Computed values

crystal & space group & case & method & density of states within about 0.2 eV of the Fermi level [states/eV per atom] \\
\hline
Rb₂LaOsO₆ & #225 & - & SCAN+rVV10 & 0.445 \\
In₂AlSb₃ & #59 & (100) face, 10.0 Å film & PBEsol & 0.361 \\